Simulation summary

With r2SCAN+rVV10, we obtain for hexagonal Mg2CoSn [P63/mmc, #194] ([11-20] axis strained by +2%, remaining dimensions unchanged) a density of states within about 0.2 eV of the Fermi energy of 0.582 states/eV per atom, a total energy per atom referenced to zero strain of 3.960 meV per atom and a uniaxial stress (tension positive) of 3.236 GPa.
With LDA, we obtain for trigonal Cu2ZrP2 [P-3m1, #164] ([0001] axis strained by +4.5%, remaining dimensions unchanged) a density of states within about 0.2 eV of the Fermi energy of 0.163 states/eV per atom, a total energy per atom referenced to zero strain of 22.25 meV per atom and a uniaxial stress (tension positive) of 10.16 GPa.
With r2SCAN+rVV10, we obtain for trigonal NbBrCl [P3m1, #156] (constrained to the VBrCl lattice) (remark: doubtful: a missing or small moment may come from starting with too little spin, or none) a density of states within about 0.2 eV of the Fermi energy of 0.753 states/eV per atom and an average band velocity magnitude at EF of 4.160 10⁵ m/s.
Calculations on cubic Y3InO [Pm-3m, #221] with r²SCAN yield a density of states within about 0.2 eV of the Fermi energy of 0.582 states/eV per atom, a shear modulus (VRH average) of 49.99 GPa, an E_VRH of 125.9 GPa, a single-crystal elastic constant C11 of 150.3 GPa, a single-crystal elastic constant C12 of 55.42 GPa and a single-crystal elastic constant C44 of 51.77 GPa.